formula; case; theory; remark; result
perovskite polymorph of KNbO3; (001) film, -1% biaxial epitaxial strain, Cm phase, apc ≤ bpc; r2SCAN+rVV10; "this method missed its lab check; functionals give different space groups; the cell is polar, so this may be a frozen ferroelectric's response; r2SCAN+rVV10 missed a lab check of how strain shifts anatase's soft mode"; "soft-mode frequency along a 121 cm-1; soft-mode frequency along b 121 cm-1; soft-mode frequency along c 294 cm-1; soft-mode share of the ionic permittivity along a 0.57; soft-mode share of the ionic permittivity along b 0.57; soft-mode share of the ionic permittivity along c 0.66"
anatase-type TiO2 with Ti-site co-doping by 1 Ga and 1 P per 8 formula units; lowest-energy config. found, stress σ = 0, s.g. P1, ideal anatase axes a ≤ b; r2SCAN+rVV10; this method missed its lab check; "soft-mode frequency along a 294 cm-1; soft-mode frequency along b 235 cm-1; soft-mode frequency along c 299 cm-1; soft-mode share of the ionic permittivity along a 0.18; soft-mode share of the ionic permittivity along b 0.18; soft-mode share of the ionic permittivity along c 0.14"
Ca-doped rutile TiO2 with 1 Ca replacing Ti and 1 O vacancy per 12 formula units; stress-free Pm cell, most stable ordering found, in the frame of the ideal rutile cell with a ≤ b; r2SCAN+rVV10; "this method missed its lab check; the rutile cell is partly reconstructed; the rutile cell can't hold a distortion that may lower it; functionals disagree on whether it's polar; the cell is polar, so this may be a frozen ferroelectric's response; undoped rutile TiO2 comes out much too soft"; "soft-mode frequency along a 69 cm-1; soft-mode frequency along b 69 cm-1; soft-mode frequency along c 39 cm-1; soft-mode share of the ionic permittivity along a 0.16; soft-mode share of the ionic permittivity along b 0.16; soft-mode share of the ionic permittivity along c 0.78"
layered Ruddlesden-Popper perovskite Ba2TiO4; fully relaxed, space group I4/mmm, axes of the ideal Ruddlesden-Popper cell with a ≤ b; LDA; "the same calculation in r2SCAN+rVV10 missed its lab check; functionals give different space groups"; "soft-mode frequency along a 71 cm-1; soft-mode frequency along b 71 cm-1; soft-mode frequency along c 193 cm-1; soft-mode share of the ionic permittivity along a 0.99; soft-mode share of the ionic permittivity along b 0.99; soft-mode share of the ionic permittivity along c 0.50"
rutile TiO2; (111) film at 0% biaxial strain, space group P42/mnm, the ideal rutile cell's axes a ≤ b; r2SCAN+rVV10; "this method missed its lab check; r2SCAN+rVV10 missed a lab check of how strain shifts anatase's soft mode; undoped rutile TiO2 comes out much too soft"; "soft-mode frequency along a 110 cm-1; soft-mode frequency along b 110 cm-1; soft-mode frequency along c 107 cm-1; soft-mode share of the ionic permittivity along a 0.49; soft-mode share of the ionic permittivity along b 0.49; soft-mode share of the ionic permittivity along c 1"
perovskite SrTiO3 supercell of 4 formula units with 1 Ti replaced by Sc and another 1 by Ta; stress-free P1 cell, most stable ordering found, pseudocubic frame with a ≤ b ≤ c; r2SCAN+rVV10; "this method missed its lab check; functionals disagree on how polar it is; the cell is polar, so this may be a frozen ferroelectric's response; its symmetry isn't settled; omits the quantum motion that keeps real SrTiO3 non-polar"; "soft-mode frequency along a 89 cm-1; soft-mode frequency along b 89 cm-1; soft-mode frequency along c 113 cm-1; soft-mode share of the ionic permittivity along a 0.19; soft-mode share of the ionic permittivity along b 0.18; soft-mode share of the ionic permittivity along c 0.23"
perovskite CaTiO3 with 5 Ti replaced by Sn in a supercell of 8 formula units; space group P1, single quasi-random configuration, relaxed stress-free cell, referred to pseudocubic axes a ≤ b ≤ c; r2SCAN+rVV10; this method missed its lab check; "soft-mode frequency along a 127 cm-1; soft-mode frequency along b 223 cm-1; soft-mode frequency along c 221 cm-1; soft-mode share of the ionic permittivity along a 0.13; soft-mode share of the ionic permittivity along b 0.06; soft-mode share of the ionic permittivity along c 0.08"
anatase cell of 8 TiO2 units with aluminum replacing 2 of the titanium atoms and 2 H in the interstices; lowest-energy config. found, stress σ = 0, s.g. P21, ideal anatase axes a ≤ b; r2SCAN+rVV10; this method missed its lab check; "soft-mode frequency along a 267 cm-1; soft-mode frequency along b 267 cm-1; soft-mode frequency along c 322 cm-1; soft-mode share of the ionic permittivity along a 0.15; soft-mode share of the ionic permittivity along b 0.15; soft-mode share of the ionic permittivity along c 0.32"
layered Ruddlesden-Popper perovskite Ca2TiO4; stress-free, space group Pbca, the ideal Ruddlesden-Popper cell's axes a ≤ b; r2SCAN+rVV10; this method missed its lab check; "soft-mode frequency along a 116 cm-1; soft-mode frequency along b 116 cm-1; soft-mode frequency along c 268 cm-1; soft-mode share of the ionic permittivity along a 0.38; soft-mode share of the ionic permittivity along b 0.38; soft-mode share of the ionic permittivity along c 0.11"
La-doped anatase TiO2 with 2 La substituting for Ti and 1 oxygen vacancy per 16 formula units; lowest-energy config. found, stress σ = 0, s.g. P1, ideal anatase axes a ≤ b; r2SCAN+rVV10; "this method missed its lab check; the anatase cell is partly reconstructed; functionals give different space groups; the cell is polar, so this may be a frozen ferroelectric's response"; "soft-mode frequency along a 239 cm-1; soft-mode frequency along b 250 cm-1; soft-mode frequency along c 321 cm-1; soft-mode share of the ionic permittivity along a 0.15; soft-mode share of the ionic permittivity along b 0.13; soft-mode share of the ionic permittivity along c 0.10"
anatase TiO2 with 2 La for Ti and 1 W for Ti in 8 formula units; lowest arrangement found, stress-free, space group P1, the ideal anatase cell's axes a ≤ b; r2SCAN+rVV10; "this method missed its lab check; the anatase cell is probably only metastable; the anatase cell is partly reconstructed"; "soft-mode frequency along a 132 cm-1; soft-mode frequency along b 496 cm-1; soft-mode frequency along c 123 cm-1; soft-mode share of the ionic permittivity along a 0.22; soft-mode share of the ionic permittivity along b 0.10; soft-mode share of the ionic permittivity along c 0.11"
perovskite SrZrO3; (001) film at -1% biaxial strain, space group P21/m, pseudocubic axes a ≤ b; r2SCAN+rVV10; "this method missed its lab check; r2SCAN+rVV10 missed a lab check of how strain shifts anatase's soft mode"; "soft-mode frequency along a 150 cm-1; soft-mode frequency along b 121 cm-1; soft-mode frequency along c 150 cm-1; soft-mode share of the ionic permittivity along a 0.19; soft-mode share of the ionic permittivity along b 0.19; soft-mode share of the ionic permittivity along c 0.14"
perovskite polymorph of CaTiO3; (111) film clamped to the lattice of SrRuO3, space group Pc, pseudocubic axes a ≤ b ≤ c; PBEsol; "the same calculation in r2SCAN+rVV10 missed its lab check; the cell is polar, so this may be a frozen ferroelectric's response; r2SCAN+rVV10 missed a lab check of how strain shifts anatase's soft mode"; "soft-mode frequency along a 75 cm-1; soft-mode frequency along b 75 cm-1; soft-mode frequency along c 122 cm-1; soft-mode share of the ionic permittivity along a 0.32; soft-mode share of the ionic permittivity along b 0.32; soft-mode share of the ionic permittivity along c 0.25"
perovskite SrTiO3 with 1 La for Sr and 1 Al for Ti in 4 formula units; lowest arrangement found, stress-free, space group P1, pseudocubic axes a ≤ b ≤ c; PBEsol; "the same calculation in r2SCAN+rVV10 missed its lab check; functionals disagree on whether it's polar; the cell is polar, so this may be a frozen ferroelectric's response; omits the quantum motion that keeps real SrTiO3 non-polar"; "soft-mode frequency along a 87 cm-1; soft-mode frequency along b 87 cm-1; soft-mode frequency along c 145 cm-1; soft-mode share of the ionic permittivity along a 0.23; soft-mode share of the ionic permittivity along b 0.17; soft-mode share of the ionic permittivity along c 0.18"
perovskite SrTiO3 with 4 Sr replaced by Ca in a supercell of 8 formula units; (110) layer, ε_biaxial = 0%, one quasi-random configuration, SG Pm, pseudocubic setting with a ≤ b; PBEsol; "the same calculation in r2SCAN+rVV10 missed its lab check; the perovskite cell's tilts and polarity may come from its cation order; for one orientation of the dopants; the cell is polar, so this may be a frozen ferroelectric's response; r2SCAN+rVV10 missed a lab check of how strain shifts anatase's soft mode; omits the quantum motion that keeps real SrTiO3 non-polar"; "soft-mode frequency along a 40 cm-1; soft-mode frequency along b 62 cm-1; soft-mode frequency along c 83 cm-1; soft-mode share of the ionic permittivity along a 0.79; soft-mode share of the ionic permittivity along b 0.12; soft-mode share of the ionic permittivity along c 0.77"
perovskite polymorph of CaHfO3; (001) epilayer with +2% biaxial strain, sp. gr. P21/m, pseudocubic a ≤ b; LDA; "the same calculation in r2SCAN+rVV10 missed its lab check; r2SCAN+rVV10 missed a lab check of how strain shifts anatase's soft mode"; "soft-mode frequency along a 106 cm-1; soft-mode frequency along b 73 cm-1; soft-mode frequency along c 165 cm-1; soft-mode share of the ionic permittivity along a 0.21; soft-mode share of the ionic permittivity along b 0.51; soft-mode share of the ionic permittivity along c 0.15"
anatase TiO2 with 1 Ti replaced by Hf in a supercell of 8 formula units; 0% biaxially strained (101) film, P-42m structure, axes as in the parent anatase cell; r2SCAN+rVV10; "this method missed its lab check; r2SCAN+rVV10 missed a lab check of how strain shifts anatase's soft mode"; "soft-mode frequency along a 100 cm-1; soft-mode frequency along b 100 cm-1; soft-mode frequency along c 307 cm-1; soft-mode share of the ionic permittivity along a 0.29; soft-mode share of the ionic permittivity along b 0.29; soft-mode share of the ionic permittivity along c 0.41"
Al-doped rutile TiO2 with 1 Al replacing Ti and 1 interstitial H per 8 formula units; (110) film at a biaxial strain of +2%, lowest-energy atomic arrangement found, space group P1, ideal rutile basis with a ≤ b; PBEsol; "the same calculation in r2SCAN+rVV10 missed its lab check; the cell is polar, so this may be a frozen ferroelectric's response; r2SCAN+rVV10 missed a lab check of how strain shifts anatase's soft mode; undoped rutile TiO2 comes out much too soft"; "soft-mode frequency along a 77 cm-1; soft-mode frequency along b 65 cm-1; soft-mode frequency along c 65 cm-1; soft-mode share of the ionic permittivity along a 0.41; soft-mode share of the ionic permittivity along b 0.38; soft-mode share of the ionic permittivity along c 0.11"
layered Ruddlesden-Popper perovskite Ba3Hf2O7; epitaxial (001) film at 0% misfit strain, I4/mmm symmetry, axes referred to the undistorted Ruddlesden-Popper cell, a ≤ b; r2SCAN+rVV10; "this method missed its lab check; r2SCAN+rVV10 missed a lab check of how strain shifts anatase's soft mode"; "soft-mode frequency along a 113 cm-1; soft-mode frequency along b 113 cm-1; soft-mode frequency along c 131 cm-1; soft-mode share of the ionic permittivity along a 0.18; soft-mode share of the ionic permittivity along b 0.18; soft-mode share of the ionic permittivity along c 0.24"
perovskite SrTiO3 with 1 In for Ti and 1 F for O in 4 formula units; lowest arrangement found, stress-free, space group P1, pseudocubic axes a ≤ b ≤ c; LDA; "the same calculation in r2SCAN+rVV10 missed its lab check; the cell is polar, so this may be a frozen ferroelectric's response; omits the quantum motion that keeps real SrTiO3 non-polar"; "soft-mode frequency along a 97 cm-1; soft-mode frequency along b 100 cm-1; soft-mode frequency along c 51 cm-1; soft-mode share of the ionic permittivity along a 0.11; soft-mode share of the ionic permittivity along b 0.14; soft-mode share of the ionic permittivity along c 0.11"
rutile TiO2 with 1 Te for Ti in 8 formula units; stress-free, space group Cm, the ideal rutile cell's axes a ≤ b; PBEsol; "the same calculation in r2SCAN+rVV10 missed its lab check; functionals disagree on whether it's polar; the cell is polar, so this may be a frozen ferroelectric's response; undoped rutile TiO2 comes out much too soft"; "soft-mode frequency along a 53 cm-1; soft-mode frequency along b 53 cm-1; soft-mode frequency along c 77 cm-1"
rutile TiO2 with 1 Y for Ti and 1 Cl for O in 8 formula units; lowest arrangement found, stress-free, space group Cm, the ideal rutile cell's axes a ≤ b; PBEsol; "the same calculation in r2SCAN+rVV10 missed its lab check; the cell is polar, so this may be a frozen ferroelectric's response; undoped rutile TiO2 comes out much too soft"; "soft-mode frequency along a 58 cm-1; soft-mode frequency along b 58 cm-1; soft-mode frequency along c 152 cm-1; soft-mode share of the ionic permittivity along a 0.56; soft-mode share of the ionic permittivity along b 0.51; soft-mode share of the ionic permittivity along c 0.13"
anatase TiO2 with 2 Hf for Ti in 8 formula units; one quasi-random cell, stress-free, space group P-1, the ideal anatase cell's axes a ≤ b; PBEsol; "the same calculation in r2SCAN+rVV10 missed its lab check; functionals give different space groups"; "soft-mode frequency along a 89 cm-1; soft-mode frequency along b 53 cm-1; soft-mode frequency along c 300 cm-1; soft-mode share of the ionic permittivity along a 0.65; soft-mode share of the ionic permittivity along b 0.13; soft-mode share of the ionic permittivity along c 0.54"
a (100) superlattice of rutile TiO2 and SiO2; 1 and 3 cation planes in turn, stress-free, space group P2/m, the ideal rutile cell's axes; r2SCAN+rVV10; "this method missed its lab check; undoped rutile TiO2 comes out much too soft"; "soft-mode frequency along a 309 cm-1; soft-mode frequency along b 309 cm-1; soft-mode frequency along c 125 cm-1; soft-mode share of the ionic permittivity along a 0.17; soft-mode share of the ionic permittivity along b 0.41; soft-mode share of the ionic permittivity along c 0.78"